Simulation summary

Task: estimate the PET-OMAD-S (machine-learned potential) result for a 2D form of ZrTiTe2P.
Answer: enthalpy of mixing from the two-dimensional end members Ti2Te2P and Zr2Te2P of the same structure type 24.99 meV atom⁻¹